TiNCl_ad → TiCl_ad + N_ad on TiN(100) (mixed N and Ti termination) by r2SCAN+rVV10//rev-vdW-DF2 (remark: the same calculation in rev-vdW-DF2 missed its lab check) → E_a from the adsorbed reactant 3.65 eV
Si-N bond scission by aqueous H3PO4 in Si(NH2)2F-NHSiH3 (a model cluster for Si3N4), 3 further explicit waters, etchant at 1 mol/L, associative path by r2SCAN-D4/SMD//B3LYP-D4 (remark: this method missed its lab check; probably overstates the barrier, as another protonated group would leave first; ωB97M-V's Si-N barriers are far below those from measured etch rates) → Gibbs free energy barrier at 25 °C (largest rise from the reactants or any preceding minimum) 26.4 kJ/mol, log10 of the Eyring rate constant per bond (s⁻¹) at 25 °C and 1 M etchant 8.2
GaN (wurtzite), Zn content 8.33% and Nb content 4.17% of cation sites, stress-free, one quasi-random Ga42Zn4Nb2N48 cell, lowest unconstrained path found for polarization reversal in 48 formula units by HSE06 on r2SCAN+rVV10 geometries → computed band gap (at the transition state) 3.0 eV
pseudomorphic Nb overlayer on Pt(111), 1 monolayer by r2SCAN+rVV10 (remark: the slab's magnetism may be an artefact) → surface work function 4.98 eV, minimum interatomic distance between the first monolayer and substrate Pt 2.74 Å, q_Bader per atom (first layer) 0.47 e, surface-layer spin moment per atom, magnitude, from Hirshfeld analysis 0.25 Bohr magnetons, top-layer d-band center, ε_d − E_F 0.72 eV
clean ruthenium (0001) surface, reaction Hf(NEtMe)4 → Hf(NEtMe)3* + NEtMe* (Hf(NEtMe)4 = tetrakis(ethylmethylamido)hafnium) at a full inhibitor layer of butanethiol (bound by BuSH → C4H9S* + ½ H2; 5.7 per nm²), less one molecule per cell,, 1.57 nm² cell, gas at 10 Pa by transition-state theory on optB88-vdW//r2SCAN+rVV10 (remark: not checked against measurements; from a constrained structure, not a true saddle; the final products' energy is unknown; with estimated vibrations) → lg(r_net / s⁻¹) per site, competing pathways excluded, T = 150 °C -56.1, lg(r_net / s⁻¹) per site, competing pathways excluded, T = 250 °C -46.7, lg(r_net / s⁻¹) per site, competing pathways excluded, T = 350 °C -40.3
Cu [Fm-3m], Pt on Cu's site by PBEsol + defect scattering theory (remark: spin-orbit coupling would change it) → dilute-limit defect resistivity per at.% 1.65 μΩ cm per at.%
elementary reaction SiH4* → SiH3* + H* on the Si-terminated (111) surface of C54-phase TiSi2 at a preadsorbed Cl coverage of 10.3 nm⁻², 1.36 nm² cell by harmonic transition-state theory on optB88-vdW//rev-vdW-DF2 (remark: the same calculation in rev-vdW-DF2 missed its lab check on clean surfaces' barriers; the surface itself rearranges; the layer rearranges into a lower form than its reference; the layer has a lower arrangement that the search missed; counts from the reactant's rearranged layer; the top may be too high, as its layer is in a higher form than the reactant's; may include a further rebuilding of the surface) → log10 of the forward rate constant in s⁻¹ at 200 °C -1.8, log10 of the forward rate constant in s⁻¹ at 300 °C 0.3, log10 of the forward rate constant in s⁻¹ at 400 °C 1.8
anation of [Ru(H2O)6]³⁺ by C3H3N2⁻ in aqueous medium to yield [Ru(C3H4N2)(OH)(H2O)4]²⁺ and H2O, ligand, in any protonation state: pyrazole by r2SCAN-D4/SMD//B3LYP-D4 with 12 explicit outer waters (remark: the same calculation in ωB97M-V/SMD missed its lab check; the method's mean absolute error on like measurements is 1.9 log units) → decadic logarithm of the complexation constant at 25 °C 18.6
N dopant at the O site of amorphous Ga-Zn-O with cation ratio Ga:Zn = 1:2, at an O site originally bonded to Ga at 1.82 Å, Zn at 1.92 Å, Zn at 1.99 Å by HISS (remark: a learned potential made the glass; not checked against measurements, and a related check on crystals missed; one site in one model) → E_CBM - E(+/−) 1.67 eV, E(+/−) - E_VBM 1.99 eV
Y-substituted wurtzite Al0.67Sc0.33N (16.7% cation-site substitution), (0001) film at -2% biaxial strain, one quasi-random Al24Sc16Y8N48 cell, single domain by DFT-PBEsol (remark: the same calculation in r2SCAN+rVV10 missed its lab check) → piezoelectric charge constant d33,f of a clamped film, perpendicular to the film plane 14.06 pm/V
gaseous Ru(CO)(CNMe)⁺, doublet, cation of: carbonyl(methyl isocyanide)ruthenium by ωB97M-V//ωB97X-D3(BJ) → electronic energy of the S = 3/2 state relative to the S = 1/2 state 0.22 eV
gas-phase ion-pair formation e⁻ + GaMe3(AsH3) → GaMe2(AsH3)⁺ + CH3⁻ + e⁻ by CCSD(T)//ωB97X-D3(BJ) (remark: not checked against measurements) → thermodynamic energy threshold E_thr at 0 K 8.50 eV
Si22C22O33H66 model of organosilicate glass (SiCOH) with a methyl-to-silicon ratio of 1, one Ar atom, at one cell's bottleneck, centred 2.17 Å from the nearest atom of the undisturbed glass, closest contact Ar to H 2.64 Å by transition-state theory on r2SCAN+rVV10 (remark: not checked against measurements; the glass is a bond-switching model; uncertain by an order of magnitude or more; a real film may be far more permeable) → common logarithm of that cell's permeation coefficient in mol/(m s Pa) for a dilute gas at 25 °C -18.3, common logarithm of that cell's permeation coefficient in mol/(m s Pa) for a dilute gas at 200 °C -16.6, common logarithm of that cell's permeation coefficient in mol/(m s Pa) for a dilute gas at 400 °C -15.7
interstitial H at the Al3Sc(111)/N-terminated TiN(111) coincidence interface, one solute atom per 0.87 nm², matched at 1:4 surface cells, rotated by 0°, TiN strained by -3.4% and -3.4% by DFT-PBEsol (remark: the same calculation in r2SCAN missed its lab check; an idealized interface, with no sites tried inside the TiN; the conductor would break within itself first) → Rice-Wang change in work of separation per solute atom, solute on the TiN fracture surface (negative if embrittling) -1.51 eV
wurtzite CoO(0001) with 5.7 bridging OH per nm² (a model of cobalt's native oxide), reaction [C2H3O2]* + Ru(tmm)(CO)3 → [C2H3O2]Ru(tmm)(CO)2* + CO (Ru(tmm)(CO)3 = tricarbonyl(trimethylenemethane)ruthenium) at a full inhibitor layer of acetic acid (bound by AcOH + OH* → C2H3O2* + H2O; 5.7 per nm²), 1.40 nm² cell by optB88-vdW//r2SCAN+rVV10 (remark: not checked against measurements; this method nearly closes the oxide's gap) → energy of the adsorbed products relative to the separated reactants 1.07 eV, energy of the separated products relative to the separated reactants 1.14 eV
Ne–Y pair (neutral atoms, isolated), lowest electronic state found, the interaction energy over the bare nuclei's repulsion by scalar-relativistic r2SCAN (remark: not checked against measurements) → Coulomb screening factor for atoms 3 Å apart 3.89e-05, Coulomb screening factor for atoms 3.25 Å apart 2.19e-05